Simulation summary

With GGA-PBE, we obtain for NbMo₄ (space group Fmmm) a density of states within about 0.2 eV of the Fermi level of 0.545 states/eV per atom.
Calculations on Ti₃Sn (space group Pm3̄m) with SCAN yield a density of states within about 0.2 eV of the Fermi level of 1.202 states/eV per atom and a mean Fermi velocity of 1.939 10⁵ m/s.
Calculations on TiTa₂Nb₂Ru₅ (space group P4/mmm) (under 2.5 GPa) with r²SCAN yield a density of states within about 0.2 eV of the Fermi level of 0.817 states/eV per atom.
Calculations on Co₂ZrSi₂ (space group I4/mmm) (ε_biax = -3% in the (110) plane) with GGA-PBE yield a density of states within about 0.2 eV of the Fermi level of 0.571 states/eV per atom, an energy relative to the unstrained cell of 32.33 meV/atom and a mean in-plane stress, positive in tension of -13.10 GPa.